Simulation summary

Within r2SCAN meta-GGA, Sc16RuAl47 (space group I4/mmm) is found to have a volume per atom of 17.0 Å³/atom.